Computed values

Task: estimate the PBEsol result for HfNbSiGe (space group P21/m).
Answer: calculated E$_{gap}$ 0.0 eV

Task: estimate the LDA result for 4H-ZnS (space group P63mc) (+1% uniaxial strain along [0001]).
Answer: calculated E$_{gap}$ 1.9 eV
Experiment gives unstrained ZnS (4H, P63mc) a band gap of 3.85 eV.

Task: estimate the r²SCAN result for FeCoNi6B4 (space group Amm2).
Answer: calculated E$_{gap}$ 0.0 eV

Q: What does HSE06 give for Cd3HgZn4Se8 (space group R3m)?
A: The calculated E$_{gap}$ is 1.1 eV.